formula; case; functional; remark; result
a-Hf2Si2O5N2; reaction Hf-N + NH3 → Hf-NH2 + H-N of one molecule with one Hf-N bond, at one 2.38 Å bond picked as typical, with the attacked Hf bonded to 4 O and 2 N, and the leaving N to 2 Si and 2 Hf at angles of 94°, 96° and 141° to the bond, with the molecule beside it, before it reacts; r²SCAN+rVV10; a learned potential made the glass; "net charge on the attacked Hf by Bader partitioning 2.63 e; AIM charge on the departing nitrogen atom -2.17 e; net Bader charge on the reacting molecule's N -1.25 e; AIM charge on the hydrogen atom being transferred 0.41 e"
amorphous HfO2; reaction Hf-O + CH3OH → Hf-OCH3 + H-O of one molecule with one Hf-O bond, at one 2.4 Å bond picked for a low transition state, with the attacked Hf bonded to 6 O, and the leaving O to 4 Hf at angles of 88°, 122° and 132° to the bond, at the transition state; r²SCAN+rVV10; "a learned potential made the glass; other bonds change too; the attacked bond doesn't fully break"; "net charge on the attacked Hf by Bader partitioning 2.65 e; AIM charge on the departing oxygen atom -1.36 e; net Bader charge on the reacting molecule's O -1.24 e; AIM charge on the hydrogen atom being transferred 0.62 e"
a-HfSiO4; reaction Hf-O + H2O → Hf-OH + H-O of one molecule with one Hf-O bond, at one 2.01 Å bond picked for a low transition state, with the attacked Hf bonded to 6 O, and the leaving O to 1 Si and 1 Hf at an angle of 103° to the bond, at the transition state; r²SCAN+rVV10; "a learned potential made the glass; other bonds change too; the attacked bond doesn't fully break"; "net charge on the attacked Hf by Bader partitioning 2.59 e; AIM charge on the departing oxygen atom -1.46 e; net Bader charge on the reacting molecule's O -1.32 e; AIM charge on the hydrogen atom being transferred 0.65 e"
a-HfAl2O5; reaction Hf-O + HF → Hf-F + H-O of one molecule with one Hf-O bond, at one 2.23 Å bond picked as typical, with the attacked Hf bonded to 5 O, and the leaving O to 1 Al and 2 Hf at angles of 100° and 140° to the bond, in the product; r²SCAN+rVV10; "a learned potential made the glass; other bonds change too; the molecule falls apart with no barrier"; "net charge on the attacked Hf by Bader partitioning 2.62 e; AIM charge on the departing oxygen atom -1.48 e; net Bader charge on the reacting molecule's F -0.75 e; AIM charge on the hydrogen atom being transferred 0.69 e"